Calculated properties

amorphous In-Ga oxide (In:Ga = 1:5), Ga atom (neighbours O at 1.85, 1.87 and 1.89 Å; H at 1.56 Å; nearest metal Ga at 3.05 Å; 1.56 Å from the defect) at an O vacancy holding one H (charge -1; as H on metal; the missing O was bonded to 1 In and 2 Ga; nearest metals Ga at 1.7 Å, In at 1.8 Å, Ga at 2.2 Å, Ga at 3.2 Å and Ga at 3.3 Å)
functional: HSE06 ΔSCF on r2SCAN geometries
remark: not checked against measurements; a learned potential made the glass; metals trap two of the electrons, and in HSE06 such forms are almost never as stable as charge +1; without the cell's charged background, about 0.2 eV higher per unit of positive charge
Ga 2p chemical shift in binding energy, referenced to the average of all Ga sites in the defect-free film: -0.03 eV

β-gallium sesquioxide, substitutional C impurity at the O site next to a substitutional Ti impurity at the Ga site, charge -1, on the O site with 4 Ga at 1.87 to 2.07 Å and the Ga site with 6 O at 1.94 to 2.07 Å, atom: Ga with 5 O at 1.94 to 2.35 Å and 1 C at 1.95 Å, 2.0 Å from the defect
functional: HSE06 ΔSCF on r2SCAN geometries
remark: such values missed their lab check, which had only other elements
Ga 2p XPS chemical shift vs. the equivalent site in the defect-free crystal: -1.01 eV
Ga 2p core-level shift with respect to the site-averaged pristine bulk value: -1.05 eV

amorphous Ga-Zn mixed oxide with a molar Ga-to-Zn ratio of 2:1, Ga atom (neighbours O at 1.88, 1.90, 1.98 and 2.01 Å; H at 1.65 Å; nearest metal Ga at 2.95 Å; 1.65 Å from the defect) at an O vacancy holding two H (charge +2; as one H on metal and a hydroxyl; the missing O was bonded to 2 Ga and 1 Zn; nearest metals Zn at 1.7 Å, Ga at 1.8 Å, Ga at 3.1 Å, Ga at 3.3 Å and Ga at 3.3 Å)
functional: LAK ΔSCF on r2SCAN geometries
remark: not checked against measurements; a learned potential made the glass; includes a lasting rearrangement of the glass; without the cell's charged background, about 0.2 eV higher per unit of positive charge
Ga 2p chemical shift in binding energy, referenced to the average of all Ga sites in the defect-free film: 0.05 eV

amorphous mixed oxide of indium, gallium and zinc in the atomic proportions 1:2:1, Ga atom (neighbours O at 1.83, 1.84, 1.85, 1.99 and 2.08 Å; nearest metal Ga at 2.86 Å), defect-free, quenched sample 6
functional: HSE06 ΔSCF on r2SCAN geometries
remark: not checked against measurements; a learned potential made the glass
Ga 2p chemical shift in binding energy, referenced to the average of all Ga sites in the defect-free film: -0.34 eV

amorphous In-Ga-Zn oxide (In:Ga:Zn = 1:3:6), Ga atom (with a share of the trapped electrons; neighbours O at 1.86, 1.88 and 1.90 Å; nearest metal Zn at 2.45 Å; 1.64 Å from the defect) at an O vacancy (charge 0; the missing O was bonded to 1 Ga and 3 Zn; nearest metals Zn at 1.5 Å, Ga at 1.6 Å, Zn at 2.0 Å, Zn at 2.7 Å and Zn at 3.5 Å)
functional: HSE06 ΔSCF on r2SCAN geometries
remark: not checked against measurements; a learned potential made the glass
Ga 2p chemical shift in binding energy, referenced to the average of all Ga sites in the defect-free film: -0.62 eV

amorphous Ga-Zn mixed oxide with a molar Ga-to-Zn ratio of 1:1, Ga atom (with a share of the trapped electrons; neighbours O at 1.90, 1.91 and 2.09 Å; nearest metal Zn at 2.52 Å; 1.62 Å from the defect) at an O vacancy (charge 0; the missing O was bonded to 2 Ga and 1 Zn; nearest metals Zn at 1.5 Å, Ga at 1.6 Å, Ga at 2.5 Å, Zn at 3.0 Å and Ga at 3.3 Å)
functional: r2SCAN ΔSCF
remark: not checked against measurements; a learned potential made the glass
Ga 2p chemical shift in binding energy, referenced to the average of all Ga sites in the defect-free film: -0.29 eV

amorphous mixed oxide of indium, gallium and zinc in the atomic proportions 3:1:1, Ga atom (with a share of the trapped electrons; neighbours O at 1.87, 1.94 and 2.11 Å; nearest metal Zn at 2.33 Å; 1.09 Å from the defect) at an O vacancy with one H 3.9 Å away (charge -1; as H on metal; the missing O was bonded to 2 In and 1 Zn; the metals nearest to the vacant site are Ga at 1.1 Å, Zn at 1.8 Å, Zn at 2.0 Å, In at 3.3 Å and Zn at 3.4 Å)
functional: HSE06 ΔSCF on r2SCAN geometries
remark: not checked against measurements; a learned potential made the glass; it may ionize in a larger cell; metals trap two of the electrons, and in HSE06 such forms are almost never as stable as charge +1; without the cell's charged background, about 0.2 eV higher per unit of positive charge
Ga 2p chemical shift in binding energy, referenced to the average of all Ga sites in the defect-free film: -0.35 eV

amorphous mixed oxide of indium, gallium and zinc in the atomic proportions 1:4:1, Ga atom (with a share of the trapped electrons; neighbours O at 1.88, 1.92 and 2.06 Å; nearest metal Ga at 2.47 Å; 1.7 Å from the defect) at an O vacancy holding one H (charge -1; as H on metal; the missing O was bonded to 2 Ga and 1 Zn; nearest metals Ga at 1.3 Å, Ga at 1.7 Å, Zn at 2.1 Å, Ga at 3.0 Å and Ga at 3.5 Å)
functional: HSE06 ΔSCF on r2SCAN geometries
remark: not checked against measurements; a learned potential made the glass; metals trap two of the electrons, and in HSE06 such forms are almost never as stable as charge +1; without the cell's charged background, about 0.2 eV higher per unit of positive charge
Ga 2p chemical shift in binding energy, referenced to the average of all Ga sites in the defect-free film: -0.64 eV